{"formula": "near-interface C dangling bond backed by three Si, SiO₂ on the polar faces of 4H-SiC, model 3", "case": "0.8 Å into the 4H-SiC from interface 2, the C face, (000-1), of 4H-SiC against SiO2, total charge 0, reaction: C• + H2 → C-H + H", "xc": "LC-ωPBE", "remark": "one path at one site in one model; the same calculation in HSE06 missed its lab check", "energy of the initial state with respect to the neutral dangling bond plus free H₂ [eV]": 0.86, "apparent reaction barrier measured from the isolated neutral dangling bond and gaseous H₂ [eV]": 0.98, "ΔEFS vs. DB⁰ + H₂(g) [eV]": 0.57, "ΔE_rxn (separated reactants → separated products) [eV]": 0.07}